## tetragonal TaSc₈ (I4/mmm, no. 139), neutral Scᵢ defect, 27-atom host supercell, Ta-rich regime
DFT-HSE06 results
remark: doubtful: it includes the strain energy of another functional's geometry
formation energy: 2.69 eV

## cubic ordered TaW₀.₅Mo₀.₅ (Fm-3m, no. 225), neutral V_W defect, vs. pure elements, 32 atoms/cell
DFT-HSE06 results
remark: doubtful: it includes the strain energy of another functional's geometry
formation energy: 3.44 eV